Simulation summary

AlCuRuNb (No. 216) by DFT (r2SCAN) → DOS within ~0.2 eV of EF 0.889 states/eV per atom, avg. Fermi velocity vF 2.671 10⁵ m/s
Rh4Cr (No. 87), +1% [100] uniaxial strain, lateral dimensions fixed by DFT (PBEsol) → DOS within ~0.2 eV of EF 1.132 states/eV per atom, spin polarization P close to the Fermi level 11.46 %, maximum atom-resolved spin moment 1.642 Bohr magnetons, strain energy Es 1.769 meV per atom, uniaxial stress (tension positive) 4.338 GPa
Ga4InAs2Sb3 (No. 160), +1.5% strain applied along the [0001] axis by DFT (r2SCAN) → DOS within ~0.2 eV of EF 0.023 states/eV per atom, strain energy Es 2.040 meV per atom, uniaxial stress (tension positive) 1.581 GPa
Au2Pt4MnMgN2 (No. 139) by DFT (LDA) (remark: not the ground state) → DOS within ~0.2 eV of EF 0.391 states/eV per atom, spin polarization P close to the Fermi level -3.11 %, maximum atom-resolved spin moment 3.381 Bohr magnetons